1. hydroxylated (101) face of α-cristobalite (SiO$_{2}$) bearing 4.9 Q³ silanols per nm², etch step (*O)3SiF + CH3F(g) → (*O)2SiF2 + *OCH3 (CH3F breaking the Si-O back bond), supercell cross-section 1.63 nm²: r2SCAN+rVV10 zero-point correction to the activation barrier (from the adsorbed state) -0.06 eV, zero-point correction to the transition-state energy (relative to the separated reactants) -0.02 eV, zero-point correction to the adsorption energy before reaction 0.04 eV, zero-point correction to the reaction energy (from the separated reactants to the product) 0.07 eV